Q: What does vdW-DF2 give for Ba2LaIrO6 in C2/m (+1% biaxial strain in the (001) plane)?
A: The density of states within about 0.2 eV of the Fermi level is 0.383 states/eV per atom, the spin polarisation near the Fermi level is -89.21 % and the largest spin moment on one atom is 1.099 μB.

Task: estimate the DFT-r2SCAN result for tetragonal SrMg6Al2 in P4/mmm (remark: doubtful).
Answer: density of states within about 0.2 eV of the Fermi level 0.351 states/eV per atom